Computed values

compound; symmetry; method; remark; energy of mixing from MgZnS2 and MgZnO2 in the Cm structure [meV/atom]
Mg2Zn2S3O; Cm; hybrid DFT (HSE06); doubtful: it includes the strain energy of another functional's geometry; 76.75